When the reaction MoO2(acac)2 → C10H13MoO6* + H* (by C-H scission; MoO2(acac)2 = bis(acetylacetonato)dioxomolybdenum) at a full inhibitor layer of acetylacetone (enol) (bound by Hacac → C5H7O2* + ½ H2; 2.7 per nm²) on clean W(110) (1.48 nm² cell, gas at 10 Pa) is calculated with transition-state theory on optB88-vdW//r²SCAN+rVV10 (remark: not checked against measurements; assumes that the H is carried off; with estimated vibrations), the log10 of the net rate per site in s⁻¹, ignoring competing reactions (150 °C) is -9.9, the log10 of the net rate per site in s⁻¹, ignoring competing reactions (250 °C) is -9.2 and the log10 of the net rate per site in s⁻¹, ignoring competing reactions (350 °C) is -8.6.
When the reaction Hf(NMe2)4 → C8H23HfN4* + H* (by C-H scission; Hf(NMe2)4 = tetrakis(dimethylamido)hafnium) at a full inhibitor layer of octylphosphonic acid (bound by OctPO3H2 → PC8H18O3* + ½ H2; 5.4 per nm²) on clean Cu(111) (1.48 nm² cell, gas at 10 Pa) is calculated with transition-state theory on optB88-vdW//r²SCAN+rVV10 (remark: not checked against measurements; a structure isn't fully relaxed; a surface atom is drawn up, over an unknown barrier; from a constrained structure, not a true saddle; its electronic state is in doubt; the final products' energy is unknown; the inhibitors move aside, over an unknown barrier; with estimated vibrations), the log10 of the net rate per site in s⁻¹, ignoring competing reactions (150 °C) is -56.4, the log10 of the net rate per site in s⁻¹, ignoring competing reactions (250 °C) is -46.7 and the log10 of the net rate per site in s⁻¹, ignoring competing reactions (350 °C) is -40.0.
We ran transition-state theory on optB88-vdW//r²SCAN+rVV10 on the reaction [C5H9O2]* + Mo(CO)6 → [C5H9O2]Mo(CO)5* + CO at a full inhibitor layer of pivalic acid (bound by tBuCOOH → C5H9O2* + ½ H2; 3.9 per nm²), less one molecule per cell, on clean TiN (100) facet (1.78 nm² cell, gas at 10 Pa) (remark: not checked against measurements; from a constrained structure, not a true saddle; its electronic state is in doubt; the final products' energy is unknown; with estimated vibrations) and found that its log10 of the net rate per site in s⁻¹, ignoring competing reactions (150 °C) is -52.7, its log10 of the net rate per site in s⁻¹, ignoring competing reactions (250 °C) is -43.0 and its log10 of the net rate per site in s⁻¹, ignoring competing reactions (350 °C) is -36.4.
We ran transition-state theory on ωB97M-V//r²SCAN+rVV10 on the reaction O-H* + InMe3 → O-InMe2* + CH4 (InMe3 = trimethylindium) at a full inhibitor layer of (dimethylamino)trimethylsilane (bound by SiMe3(NMe2) + H* → SiC3H9* + C2H7N; 2.5 per nm²), less one molecule per cell, on amorphous HfO$_2$ with 6.7×10¹⁴ OH/cm² (1.19 nm² cell, gas at 10 Pa) (remark: not checked against measurements; one patch of a glass that a learned potential made; with estimated vibrations) and found that its log10 of the net rate per site in s⁻¹, ignoring competing reactions (150 °C) is 0.3, its log10 of the net rate per site in s⁻¹, ignoring competing reactions (250 °C) is -0.1 and its log10 of the net rate per site in s⁻¹, ignoring competing reactions (350 °C) is -0.5.